{"compound": "B2Al3As4Sb", "space_group": "Imm2", "method": "DFT (PBEsol)", "GH [GPa]": 46.21, "Hill-averaged Young's modulus [GPa]": 116.9, "ν_VRH": 0.265, "Vickers hardness (empirical model) [GPa]": 6.978, "longitudinal wave speed cL in a polycrystal [km/s]": 5.769, "transverse elastic wave velocity in the polycrystal [km/s]": 3.262}
{"compound": "CrGaB2O6", "space_group": "R-3", "method": "PET-OMat-S (machine-learned potential)", "GH [GPa]": 102.6, "Hill-averaged Young's modulus [GPa]": 258.4, "elastic stiffness constant C11 [GPa]": 402.3, "elastic stiffness constant C12 [GPa]": 126.2, "elastic stiffness constant C13 [GPa]": 94.29, "elastic stiffness constant C33 [GPa]": 237.3}
{"compound": "Ac2S2Te", "space_group": "P-3m1", "method": "PET-OMat-S (machine-learned potential)", "GH [GPa]": 19.71, "Hill-averaged Young's modulus [GPa]": 52.17, "elastic stiffness constant C11 [GPa]": 75.76, "elastic stiffness constant C12 [GPa]": 43.07, "elastic stiffness constant C13 [GPa]": 37.65, "elastic stiffness constant C33 [GPa]": 60.49}
{"compound": "NiAu2CuSn2", "space_group": "Immm", "method": "PET-OMat-S (machine-learned potential)", "GH [GPa]": 26.94, "Hill-averaged Young's modulus [GPa]": 73.89, "ν_VRH": 0.371, "longitudinal wave speed cL in a polycrystal [km/s]": 3.391, "transverse elastic wave velocity in the polycrystal [km/s]": 1.535, "θD from the mean sound velocity [K]": 195.8}
{"compound": "Sc5Co4Pb", "space_group": "P4/mmm", "method": "PET-OMat-S (machine-learned potential)", "GH [GPa]": 39.55, "Hill-averaged Young's modulus [GPa]": 103.4, "elastic stiffness constant C11 [GPa]": 169.3, "elastic stiffness constant C12 [GPa]": 49.37, "elastic stiffness constant C13 [GPa]": 56.41, "elastic stiffness constant C33 [GPa]": 143.2}
{"compound": "V3CrAl2C2", "space_group": "P3m1", "method": "PET-OMat-S (machine-learned potential)", "GH [GPa]": 125.4, "Hill-averaged Young's modulus [GPa]": 299.7, "elastic stiffness constant C11 [GPa]": 326.9, "elastic stiffness constant C12 [GPa]": 74.92, "elastic stiffness constant C13 [GPa]": 90.79, "elastic stiffness constant C33 [GPa]": 305.6}
{"compound": "Sr2ZrSnO6", "space_group": "C2/m", "method": "r2SCAN meta-GGA", "GH [GPa]": 81.50, "Hill-averaged Young's modulus [GPa]": 209.6, "ν_VRH": 0.286, "longitudinal wave speed cL in a polycrystal [km/s]": 6.803, "transverse elastic wave velocity in the polycrystal [km/s]": 3.724}
{"compound": "LaRhGa", "space_group": "P-62m", "method": "MACE-MPA-0 (machine-learned potential)", "GH [GPa]": 30.66, "Hill-averaged Young's modulus [GPa]": 81.92, "elastic stiffness constant C11 [GPa]": 111.8, "elastic stiffness constant C12 [GPa]": 55.49, "elastic stiffness constant C13 [GPa]": 75.13, "elastic stiffness constant C33 [GPa]": 122.2}
{"compound": "ZrTe3Se", "space_group": "Ama2", "method": "SevenNet-l3i5 (machine-learned potential)", "GH [GPa]": 12.07, "Hill-averaged Young's modulus [GPa]": 29.77, "ν_VRH": 0.234, "longitudinal wave speed cL in a polycrystal [km/s]": 2.427, "transverse elastic wave velocity in the polycrystal [km/s]": 1.431, "θD from the mean sound velocity [K]": 150.0}
{"compound": "NiAuAg3In", "space_group": "P-6m2", "method": "PET-OMat-S (machine-learned potential)", "GH [GPa]": 17.68, "Hill-averaged Young's modulus [GPa]": 50.06, "elastic stiffness constant C11 [GPa]": 142.6, "elastic stiffness constant C12 [GPa]": 106.5, "elastic stiffness constant C13 [GPa]": 56.96, "elastic stiffness constant C33 [GPa]": 169.6}
{"compound": "Rb2PbHfSe4", "space_group": "P1", "method": "PET-MAD-S 1.6 (machine-learned potential)", "GH [GPa]": 21.64, "Hill-averaged Young's modulus [GPa]": 54.39, "largest normal-mode wavenumber at the simulation cell's Brillouin-zone center [cm^-1]": 208.7, "ΔE vs. P2/m order [meV/atom]": -9.538, "ν_VRH": 0.257, "longitudinal wave speed cL in a polycrystal [km/s]": 3.330}
{"compound": "TaMoCo8Al2", "space_group": "P3m1", "method": "r2SCAN meta-GGA", "remark": "doubtful", "GH [GPa]": 34.39, "Hill-averaged Young's modulus [GPa]": 97.05, "elastic stiffness constant C11 [GPa]": 249.8, "elastic stiffness constant C12 [GPa]": 159.2, "elastic stiffness constant C13 [GPa]": 131.2, "elastic stiffness constant C33 [GPa]": 295.7}
{"compound": "NaSr3Pd", "space_group": "I4mm", "method": "PET-MAD-S 1.6 (machine-learned potential)", "GH [GPa]": 6.94, "Hill-averaged Young's modulus [GPa]": 17.83, "elastic stiffness constant C11 [GPa]": 33.80, "elastic stiffness constant C12 [GPa]": 10.70, "elastic stiffness constant C13 [GPa]": 6.72, "elastic stiffness constant C33 [GPa]": 17.03}
{"compound": "Pt3Ir2Al", "space_group": "Cmmm", "method": "SevenNet-0 (machine-learned potential)", "GH [GPa]": 50.54, "Hill-averaged Young's modulus [GPa]": 142.2, "ν_VRH": 0.406, "longitudinal wave speed cL in a polycrystal [km/s]": 4.146, "transverse elastic wave velocity in the polycrystal [km/s]": 1.646, "θD from the mean sound velocity [K]": 226.2}
{"compound": "FePd5", "space_group": "R32", "method": "PET-OMat-S (machine-learned potential)", "GH [GPa]": 48.51, "Hill-averaged Young's modulus [GPa]": 129.2, "elastic stiffness constant C11 [GPa]": 201.5, "elastic stiffness constant C12 [GPa]": 112.0, "elastic stiffness constant C13 [GPa]": 72.84, "elastic stiffness constant C33 [GPa]": 229.4}
{"compound": "Al2Si2O7", "space_group": "P21/c", "method": "MACE-MPA-0 (machine-learned potential)", "GH [GPa]": 80.32, "Hill-averaged Young's modulus [GPa]": 201.0, "ν_VRH": 0.251, "longitudinal wave speed cL in a polycrystal [km/s]": 8.812, "transverse elastic wave velocity in the polycrystal [km/s]": 5.080, "θD from the mean sound velocity [K]": 760.3}
{"compound": "Co4PtPd2Ni3", "space_group": "P4mm", "method": "r2SCAN meta-GGA", "remark": "doubtful: the result may have an error that comes from the set-up or the analysis", "GH [GPa]": 55.13, "Hill-averaged Young's modulus [GPa]": 152.1}
{"compound": "LaPtBiO", "space_group": "P4/nmm", "method": "MACE-MPA-0 (machine-learned potential)", "remark": "doubtful: it relaxed to a cell whose proportions differ from the given one's by over 8%", "GH [GPa]": 13.49, "Hill-averaged Young's modulus [GPa]": 36.76, "elastic stiffness constant C11 [GPa]": 85.15, "elastic stiffness constant C12 [GPa]": 48.23, "elastic stiffness constant C13 [GPa]": 45.00, "elastic stiffness constant C33 [GPa]": 38.34}
{"compound": "Al2SnSe", "space_group": "I-42d", "method": "SevenNet-0 (machine-learned potential)", "GH [GPa]": 12.68, "Hill-averaged Young's modulus [GPa]": 34.80, "elastic stiffness constant C11 [GPa]": 57.39, "elastic stiffness constant C12 [GPa]": 44.74, "elastic stiffness constant C13 [GPa]": 37.39, "elastic stiffness constant C33 [GPa]": 55.05}
{"compound": "Ce3Pt4Ge2Si2", "space_group": "Immm", "method": "PET-OMat-S (machine-learned potential)", "GH [GPa]": 37.85, "Hill-averaged Young's modulus [GPa]": 102.2, "ν_VRH": 0.349, "longitudinal wave speed cL in a polycrystal [km/s]": 3.914, "transverse elastic wave velocity in the polycrystal [km/s]": 1.883, "θD from the mean sound velocity [K]": 232.8}
{"compound": "Sc5Hf3O8", "space_group": "R-3m", "method": "SevenNet-l3i5 (machine-learned potential)", "GH [GPa]": 46.70, "Hill-averaged Young's modulus [GPa]": 127.9, "elastic stiffness constant C11 [GPa]": 224.9, "elastic stiffness constant C12 [GPa]": 128.0, "elastic stiffness constant C13 [GPa]": 144.0, "elastic stiffness constant C33 [GPa]": 194.3}
{"compound": "KPtF3", "space_group": "Pm-3m", "method": "PET-MAD-S 1.6 (machine-learned potential)", "GH [GPa]": 12.43, "Hill-averaged Young's modulus [GPa]": 35.58, "elastic stiffness constant C11 [GPa]": 130.3, "elastic stiffness constant C12 [GPa]": 64.06, "elastic stiffness constant C44 [GPa]": 5.53, "ν_VRH": 0.431}
{"compound": "SrMgGa4", "space_group": "P6/mmm", "method": "PET-OMAD-S (machine-learned potential)", "GH [GPa]": 25.31, "Hill-averaged Young's modulus [GPa]": 63.69, "elastic stiffness constant C11 [GPa]": 78.95, "elastic stiffness constant C12 [GPa]": 40.58, "elastic stiffness constant C13 [GPa]": 20.55, "elastic stiffness constant C33 [GPa]": 76.66}
{"compound": "Cs2NiF4", "space_group": "I4/mmm", "method": "HSE06 hybrid DFT", "GH [GPa]": 15.40, "Hill-averaged Young's modulus [GPa]": 39.38, "largest on-site spin moment [Bohr magnetons]": 1.788, "ν_VRH": 0.279, "longitudinal wave speed cL in a polycrystal [km/s]": 3.166, "transverse elastic wave velocity in the polycrystal [km/s]": 1.754}
{"compound": "K3MgZn2Sb3O12", "space_group": "C2", "method": "SevenNet-l3i5 (machine-learned potential)", "GH [GPa]": 11.09, "Hill-averaged Young's modulus [GPa]": 29.93, "ν_VRH": 0.349, "longitudinal wave speed cL in a polycrystal [km/s]": 3.808, "transverse elastic wave velocity in the polycrystal [km/s]": 1.834, "θD from the mean sound velocity [K]": 226.6}
{"compound": "Ca2Ti2O5", "space_group": "P4/mmm", "method": "SevenNet-l3i5 (machine-learned potential)", "GH [GPa]": 61.90, "Hill-averaged Young's modulus [GPa]": 160.1, "elastic stiffness constant C11 [GPa]": 289.6, "elastic stiffness constant C12 [GPa]": 162.7, "elastic stiffness constant C13 [GPa]": 53.87, "elastic stiffness constant C33 [GPa]": 153.5}
{"compound": "SrPdBr6", "space_group": "R-3", "method": "SevenNet-l3i5 (machine-learned potential)", "GH [GPa]": 5.61, "Hill-averaged Young's modulus [GPa]": 15.35, "elastic stiffness constant C11 [GPa]": 25.85, "elastic stiffness constant C12 [GPa]": 14.24, "elastic stiffness constant C13 [GPa]": 16.37, "elastic stiffness constant C33 [GPa]": 27.49}
{"compound": "Cs4RbAuO2S", "space_group": "P4/mmm", "method": "DFT (PBEsol)", "GH [GPa]": 8.53, "Hill-averaged Young's modulus [GPa]": 22.75, "elastic stiffness constant C11 [GPa]": 39.95, "elastic stiffness constant C12 [GPa]": 9.16, "elastic stiffness constant C13 [GPa]": 13.29}
{"compound": "KTl3I4", "space_group": "Cmmm", "method": "r2SCAN meta-GGA", "GH [GPa]": 6.31, "Hill-averaged Young's modulus [GPa]": 16.62, "ν_VRH": 0.317, "longitudinal wave speed cL in a polycrystal [km/s]": 2.077, "transverse elastic wave velocity in the polycrystal [km/s]": 1.075}
{"compound": "KNa2P", "space_group": "Pmmn", "method": "PET-OMat-S (machine-learned potential)", "GH [GPa]": 9.78, "Hill-averaged Young's modulus [GPa]": 24.26, "ν_VRH": 0.241, "longitudinal wave speed cL in a polycrystal [km/s]": 4.133, "transverse elastic wave velocity in the polycrystal [km/s]": 2.416, "θD from the mean sound velocity [K]": 260.4}
{"compound": "Ti8Fe6IrRh", "space_group": "I4/mmm", "method": "PET-OMat-S (machine-learned potential)", "GH [GPa]": 70.41, "Hill-averaged Young's modulus [GPa]": 187.0, "elastic stiffness constant C11 [GPa]": 270.6, "elastic stiffness constant C12 [GPa]": 119.3, "elastic stiffness constant C13 [GPa]": 146.4, "elastic stiffness constant C33 [GPa]": 269.0}
{"compound": "UAsSe", "space_group": "P4/nmm", "method": "PET-OMat-S (machine-learned potential)", "GH [GPa]": 46.88, "Hill-averaged Young's modulus [GPa]": 117.0, "elastic stiffness constant C11 [GPa]": 133.3, "elastic stiffness constant C12 [GPa]": 81.62, "elastic stiffness constant C13 [GPa]": 41.92, "elastic stiffness constant C33 [GPa]": 113.1}